Calculated properties

We ran rev-vdW-DF2 on the reaction RhF6* → RhF5* + F* on Si-terminated MnP-type RhSi(011) (axes b < a < c) precovered with 10.1 F per nm² (1.58 nm² cell) (remark: the layer has a lower arrangement that the search missed; the saddle has no imaginary mode on a rigid slab; a structure isn't fully relaxed; the surface itself rearranges; the layer rearranges into a higher form than its reference, and a lower one may exist; may include a further rebuilding of the surface) and found that its d$_{TS}$(Rh-F), breaking bond is 2.33 angstrom, its net Bader charge on the adsorbate in the activated complex is -2.62 e and its ZPE correction to E$_a$,fwd is -0.03 eV.